ωB97M-V//r2SCAN+rVV10 gives the reaction [C4H9O3P]H* + Mo(NtBu)2(NMe2)2 → [C4H9O3P]Mo(NtBu)2(NMe2)* + HNMe2 (Mo(NtBu)2(NMe2)2 = bis(tert-butylimido)bis(dimethylamido)molybdenum) at a full inhibitor layer of butylphosphonic acid (bound by BuPO3H2 + OH* → PC4H10O3* + H2O; 3.4 per nm²), less one molecule per cell, on amorphous SiO2 with 4.1 OH per nm² (1.45 nm² cell) (remark: not checked against measurements; a lower path may exist; one patch of a glass that a learned potential made; the slab has a lower form; the top may be a constrained point on the way into the layer) a TS energy relative to separated reactants of -0.82 eV.

r2SCAN+rVV10 gives the reaction N-H* + HfCl4 → N-HfCl3* + HCl at a full inhibitor layer of benzotriazole (bound by benzotriazole + NH2* → C6H4N3* + NH3; 3.4 per nm²) on amorphous Si$_{3}$N$_{4}$ with 4.3×10¹⁴ cm⁻² NH$_{2}$ and 4.3×10¹⁴ cm⁻² NH (1.16 nm² of surface per supercell) (remark: not checked against measurements; from a constrained structure, not a true saddle; its edge-sharing tetrahedra may be unusually reactive; one patch of a glass that a learned potential made; the slab has a lower form) a TS energy relative to separated reactants of 1.31 eV, an activation barrier relative to the adsorbed state of 1.97 eV and an inhibitor-induced shift in transition-state energy (inhibited minus uninhibited surface, each at its best site) of 2.60 eV.

optB88-vdW//r2SCAN+rVV10 predicts that the reaction [C4H7O]* + Hf(NMe2)4 → NMe2* + [C4H7O]Hf(NMe2)3* (Hf(NMe2)4 = tetrakis(dimethylamido)hafnium) at a full inhibitor layer of butanal (bound by butanal → C4H7O* + ½ H2; 3.8 per nm²) on bare (0001) face of ruthenium (1.57 nm² of surface per supercell) (remark: not checked against measurements; from a constrained structure, not a true saddle) has a TS energy relative to separated reactants of 0.57 eV and an activation barrier relative to the adsorbed state of 1.51 eV.